Simulation summary

GaBF₄ (I4̄2m) by r²SCAN → atomic volume 15.3 Å3/atom
NaLiMg(O₂)₂ (Imma) by r²SCANh → atomic volume 10.5 Å3/atom
CaLa(O2)2F (P1) by r²SCAN → atomic volume 13.1 Å3/atom
Cd2Zn3In2Ga3As5S5 (Pmm2) by r²SCAN → atomic volume 23.3 Å3/atom
HfTaWSn (Cmcm) by GGA-PBEsol → atomic volume 18.9 Å3/atom
ScCr(BO3)2 (R-3) by r²SCAN+U → atomic volume 9.3 Å3/atom
Li₁₂MgZn₁₂Ga₄Ge₁₆ (I4̄3m) by r²SCAN → atomic volume 18.2 Å3/atom
PbGeTe2 (Pm) by r²SCAN+rVV10 → atomic volume 32.1 Å3/atom